Simulation summary

Task: estimate the r2SCAN+rVV10 on rescaled rev-vdW-DF2 geometries result for one nickel atom incorporated in MnP-type RhSi at the rhodium lattice site 0.8 Å below the (011) surface terminated by silicon (axes b < a < c) (remark: the same calculation in rev-vdW-DF2 missed its lab check on pure metals).
Answer: formation energy of substitutional Ni with respect to elemental solid Rh and ferromagnetic bulk Ni 0.61 eV and segregation energy relative to the equivalent site 3.3 Å below the surface (negative if this site is favored) -0.10 eV

Task: estimate the RPBE on rescaled rev-vdW-DF2 geometries result for nitrogen incorporated substitutionally at one lattice site 2.0 Å into ferromagnetic nickel from its (111) surface (N relaxes off the site) (remark: the same calculation in rev-vdW-DF2 missed its lab check on pure metals).
Answer: N_Ni defect formation energy with chemical potentials from gas-phase NH3 minus 3/2 H2 for N and the ferromagnetic elemental solid for Ni 2.52 eV and segregation energy relative to the equivalent site 4.0 Å below the surface (negative if this site is favored) -0.46 eV

Q: What does RPBE on rescaled rev-vdW-DF2 geometries give for Sn in place of one Rh atom 1.2 Å below the Rh(110) surface (remark: the same calculation in rev-vdW-DF2 missed its lab check on pure metals)?
A: The substitutional energy of Sn at the Rh site (reference states: crystalline α-Sn and Rh) is -1.10 eV.

Q: What does r2SCAN+rVV10 on rescaled rev-vdW-DF2 geometries give for one boron atom incorporated on the aluminum sublattice of CoAl at 2.1 Å below the Al/Co-terminated (110) face (remark: the same calculation in rev-vdW-DF2 missed its lab check on pure metals; the slab may have a lower magnetic state)?
A: The substitutional impurity formation energy (μ_B set by gaseous BH3 minus 3/2 H2, μ_Al by bulk solid Al) is 0.62 eV and the segregation energy relative to the equivalent site 4.1 Å below the surface (negative if this site is favored) is -0.46 eV.